Simulation summary

Ag2Bi in P6/mmm
functional: r²SCAN
enthalpy of formation: 0.2 eV per atom

SnHfNb2S8 in P3m1
functional: PET-MAD-S 1.6 (machine-learned potential)
remark: doubtful: it includes the strain energy of another functional's geometry
enthalpy of formation: -1.1 eV per atom

RuPt2NiSi4 in Pm
functional: r²SCAN
enthalpy of formation: -0.7 eV per atom

Sr2NCl in R-3m
functional: PBE+D4
enthalpy of formation: -1.5 eV per atom

Ta2HfC3 in I4/mmm
functional: PET-OMat-S (machine-learned potential)
enthalpy of formation: -0.8 eV per atom

C11b Cr2Al in I4/mmm
functional: LAK
enthalpy of formation: 0.2 eV per atom
expt.: formation enthalpy = -32.7 kJ/mol (C11)

NiCu2Hg in P4/mmm
functional: GGA-PBE
enthalpy of formation: 0.1 eV per atom

Cd5Be2S7 in R3m
functional: GGA-PBEsol
enthalpy of formation: -0.6 eV per atom

W3MoO12 in P4/mmm
functional: AM05
remark: doubtful: it includes the strain energy of another functional's geometry
enthalpy of formation: -2.0 eV per atom

InScN2 in Cm
functional: r²SCAN
enthalpy of formation: -1.0 eV per atom

Pt4S5Se3 in Cm
functional: GGA-PBEsol
enthalpy of formation: -0.4 eV per atom

Nb2TiTaO8 in Pmmm
functional: GGA-PBE
remark: doubtful: it includes the strain energy of another functional's geometry
enthalpy of formation: -2.8 eV per atom

Rb2PbCdBr6 in P4/mmm
functional: PET-MAD-S 1.6 (machine-learned potential)
enthalpy of formation: -1.5 eV per atom

In4GaAs5 in R3m
functional: r²SCAN
remark: doubtful: it includes the strain energy of another functional's geometry
enthalpy of formation: -0.4 eV per atom

BaCo2As2O8 in R-3
functional: PBE+U
enthalpy of formation: -2.0 eV per atom

BeZn3Se4 in P3m1
functional: GGA-PBEsol
enthalpy of formation: -0.7 eV per atom

LuSc3AlN5 in R3m
functional: GGA-PBE
enthalpy of formation: -1.7 eV per atom

K2LiBiCl6 in P4/mmm
functional: GGA-PBEsol
enthalpy of formation: -1.5 eV per atom

WSTe in P-6m2
functional: PBE+D3(BJ)
enthalpy of formation: -0.4 eV per atom

HfTi2W3N6 in P3m1
functional: LAK
remark: doubtful: it includes the strain energy of another functional's geometry
enthalpy of formation: -0.8 eV per atom

VMn6Sn6 in P6/mmm
functional: GGA-PBE
enthalpy of formation: 0.1 eV per atom

TaNbC2 in P3m1
functional: GGA-PBE
enthalpy of formation: -0.7 eV per atom

Hf2SSeTe2 in P3m1
functional: rev-vdW-DF2
enthalpy of formation: -1.0 eV per atom

CsRbScTlCl6 in F-43m
functional: PET-MAD-S 1.6 (machine-learned potential)
enthalpy of formation: -2.2 eV per atom